Computed values

Q: What does r2SCAN+rVV10 with HSE06 band edges give for P on Mo's site in 2H-MoSe2 (P63/mmc) (with the pure elements as reservoirs) (remark: not checked against measurements)?
A: The defect formation energy E^f for a mid-gap Fermi level is 4.40 eV and the defect charge state q (EF at midgap) is -1 e.

Q: What does r2SCAN with HSE06 band edges give for a Mo-for-Ce substitution (Mo_{Ce}) in ceria (cerium(IV) oxide) (chemical potentials referenced to the elemental phases) (remark: not checked against measurements)?
A: The defect formation energy E^f for a mid-gap Fermi level is 4.21 eV and the defect charge state q (EF at midgap) is 2 e.

Task: estimate the rev-vdW-DF2 with HSE06 band edges result for S on C's site in 3C-SiC (F-43m) (with the pure elements as reservoirs) (remark: not converged with the cell's size; not checked against measurements).
Answer: defect formation energy E^f for a mid-gap Fermi level 0.96 eV and defect charge state q (EF at midgap) 2 e

Task: estimate the rev-vdW-DF2 with HSE06 band edges result for interstitial Ti in diamond-cubic Ge (Fd-3m) (with the pure elements as reservoirs) (remark: an unsure finite-size correction; a lower state may be missing; not checked against measurements).
Answer: defect formation energy E^f for a mid-gap Fermi level 1.92 eV and defect charge state q (EF at midgap) 1 e

Q: What does r2SCAN with HSE06 band edges give for Li at an interstitial site (Li_{i}) in t-zirconium oxide (chemical potentials referenced to the elemental phases) (remark: a lower state may be missing; not checked against measurements)?
A: The defect formation energy E^f for a mid-gap Fermi level is -0.92 eV and the defect charge state q (EF at midgap) is 1 e.

Q: What does rev-vdW-DF2 with HSE06 band edges give for a Ce-for-Zn substitution (Ce_{Zn}) in wurtzite zinc(II) oxide (P63mc) (chemical potentials referenced to the elemental phases) (remark: not checked against measurements)?
A: The defect formation energy E^f for a mid-gap Fermi level is -4.92 eV and the defect charge state q (EF at midgap) is 2 e.

Q: What does r2SCAN+rVV10 with HSE06 band edges give for C at an interstitial site (C_{i}) in arsenic(III) selenide (C2/m) (chemical potentials referenced to the elemental phases) (remark: a lower state may be missing; not checked against measurements)?
A: The defect formation energy E^f for a mid-gap Fermi level is 3.09 eV and the defect charge state q (EF at midgap) is -2 e.

Q: What does rev-vdW-DF2 with HSE06 band edges give for a Bi-for-Ga substitution (Bi_{Ga}) in zinc blende gallium(III) arsenide (F-43m) (chemical potentials referenced to the elemental phases) (remark: not checked against measurements)?
A: The defect formation energy E^f for a mid-gap Fermi level is 2.45 eV and the defect charge state q (EF at midgap) is 1 e.

Task: estimate the r2SCAN with HSE06 band edges result for a Nb-for-Al substitution (Nb_{Al}) in zinc blende aluminum arsenide (F-43m) (chemical potentials referenced to the elemental phases) (remark: not checked against measurements).
Answer: defect formation energy E^f for a mid-gap Fermi level 2.12 eV and defect charge state q (EF at midgap) 0.00 e

Task: estimate the HSE06 result for Mg at an interstitial site (Mg_{i}) in anatase titania (chemical potentials referenced to the elemental phases) (remark: a lower state may be missing; not checked against measurements).
Answer: defect formation energy E^f for a mid-gap Fermi level -4.94 eV, defect charge state q (EF at midgap) 2 e and formation energy E_f of the defect with charge +2 for a Fermi level at the top of the valence band -8.62 eV

Q: What does HSE06 give for Sb on Se's site in 2H-WSe2 (P63/mmc) (with the pure elements as reservoirs) (remark: not checked against measurements)?
A: The defect formation energy E^f for a mid-gap Fermi level is 1.84 eV, the defect charge state q (EF at midgap) is -1 e, the formation energy E_f of the defect with charge 0 for a Fermi level at the top of the valence band is 2.46 eV and the formation energy E_f of the defect with charge -1 for a Fermi level at the top of the valence band is 2.59 eV.

Q: What does HSE06 give for a Co-for-Cu substitution (Co_{Cu}) in cuprite dicopper oxide (chemical potentials referenced to the elemental phases) (remark: a hybrid suits this metal reservoir poorly; not checked against measurements)?
A: The defect formation energy E^f for a mid-gap Fermi level is -0.29 eV, the defect charge state q (EF at midgap) is 0.00 e, the formation energy E_f of the defect with charge +1 for a Fermi level at the top of the valence band is -0.93 eV and the formation energy E_f of the defect with charge 0 for a Fermi level at the top of the valence band is -0.29 eV.

Task: estimate the r2SCAN with HSE06 band edges result for a Si-for-O substitution (Si_{O}) in ordered Hf0.5Zr0.5O2 (P21) (ordered alloy, Wyckoff position 2a, neighbors: 2 Zr + 1 Hf + 1 O, mean distance 2.21 Å, elemental reservoirs) (remark: an unsure finite-size correction; not checked against measurements).
Answer: defect formation energy E^f for a mid-gap Fermi level 5.91 eV and defect charge state q (EF at midgap) 6 e

Q: What does rev-vdW-DF2 with HSE06 band edges give for an Al-for-Si substitution (Al_{Si}) in sinoite (disilicon dinitride oxide) (chemical potentials referenced to the elemental phases) (remark: not checked against measurements)?
A: The defect formation energy E^f for a mid-gap Fermi level is -0.37 eV and the defect charge state q (EF at midgap) is -1 e.

Task: estimate the rev-vdW-DF2 with HSE06 band edges result for interstitial Si in zinc-blende InAs (F-43m) (with the pure elements as reservoirs) (remark: a lower state may be missing; not checked against measurements).
Answer: defect formation energy E^f for a mid-gap Fermi level 1.89 eV and defect charge state q (EF at midgap) 2 e

Q: What does r2SCAN with HSE06 band edges give for P at an interstitial site (P_{i}) in β-molybdenum disilicide (chemical potentials referenced to the elemental phases) (remark: an unsure finite-size correction; a lower state may be missing; not checked against measurements)?
A: The defect formation energy E^f for a mid-gap Fermi level is 7.14 eV and the defect charge state q (EF at midgap) is -1 e.